{"compound": "La2Ni", "space_group": "C2/m", "system": "(110) surface, 14.0 Å film", "method": "PET-OMat-S (machine-learned potential)", "remark": "doubtful: the cells may differ in a second way, such as a distortion that only some of them made, so their differences needn't come from the stated change", "surface energy per unit area [J/m²]": 0.63}
{"compound": "RbNaTlBi", "space_group": "R3m, No. 160", "method": "DFT-PBEsol", "stiffness matrix element C13 [GPa]": 7.23, "stiffness matrix element C33 [GPa]": 16.61, "stiffness matrix element C44 [GPa]": 8.10, "VRH Poisson's ratio": 0.268, "longitudinal sound velocity v_l (polycrystalline) [km s⁻¹]": 2.069, "polycrystalline transverse sound velocity [km s⁻¹]": 1.165}
{"compound": "SrIr5Zn7", "space_group": "C2", "system": "Al substituting for Zn (next to 4 Ir and 6 Zn), 1 in 14", "method": "DFT-PBEsol", "ΔE_sub [eV]": -0.73}
{"compound": "LaTi₂Zn₉", "space_group": "C2/m, No. 12", "system": "V_{Ti}⁰ center, 36-atom cell, chemical potentials of the pure elements", "method": "DFT-HSE06", "remark": "doubtful: it includes the strain energy of another functional's geometry", "formation energy [eV]": 2.42}
{"compound": "Al₃AsSb₂", "space_group": "P6₃mc, No. 186", "system": "(101̄0) face, t_film = 7.3 Å", "method": "DFT-PBEsol", "electron affinity χ [eV]": 4.07}
{"compound": "Au3In2Sb", "space_group": "Cmcm", "system": "(010) surface, 11.1 Å film", "method": "DFT-r2SCAN", "E_vac − E_F [eV]": 4.28}
{"compound": "ZrNbW2N4", "space_group": "P-6m2", "system": "(11-20) surface, 7.3 Å film", "method": "DFT-HSE06", "E_vac − E_F [eV]": 4.03}
{"compound": "MgScZrIr", "space_group": "F4̄3m, No. 216", "method": "DFT-r2SCAN", "length of lattice vector a [Å]": 6.699}
{"compound": "Mg2Cd3STe4", "space_group": "R3m", "method": "DFT-HSE06", "length of lattice vector a [Å]": 4.503, "c-axis lattice parameter [Å]": 55.39, "calculated density [g/cm³]": 4.753, "average nearest-neighbor distance [Å]": 2.729, "minimum distance between any two atoms [Å]": 2.548}
{"compound": "Cd₄Hg₂S₃Se₃", "space_group": "Pmm2, No. 25", "method": "DFT-r2SCAN", "length of lattice vector a [Å]": 4.268, "cell parameter along the b axis [Å]": 4.269, "c-axis lattice parameter [Å]": 17.97}
{"compound": "Zn6S5Te", "space_group": "C2", "system": "(100) surface, 5.8 Å film", "method": "HISS", "electron affinity χ [eV]": 3.17}
{"compound": "Pd₂NiAu", "space_group": "R3̄m, No. 166", "system": "(112̄0) face, t_film = 6.9 Å", "method": "HSE12s", "E_vac − E_F [eV]": 4.61}